{"compound": "Sr3Al2O6", "space_group": "I4/mmm", "system": "(101)-oriented surface, AlO-terminated, with O beneath, from the bulk band edges", "method": "r2SCAN meta-GGA", "electron affinity χ [eV]": 1.69}
{"compound": "Rb2VO(P2O7)", "space_group": "P212121", "system": "(011)-oriented surface, terminated by O (out of 3 O), with 2 O (out of 3 O) and RbO beneath, from the bulk band edges", "method": "HSE06 hybrid DFT", "electron affinity χ [eV]": 2.56}
{"compound": "TiSn2O6", "space_group": "P42/mnm", "system": "(101) surface, ending in O over SnO, from the bulk band edges", "method": "HSE06 hybrid DFT", "electron affinity χ [eV]": 4.62}
{"compound": "YWO4", "space_group": "Cmmm", "system": "(010) surface, ending in O over YWO2, from the bulk band edges", "method": "HSE06 hybrid DFT", "electron affinity χ [eV]": 4.15}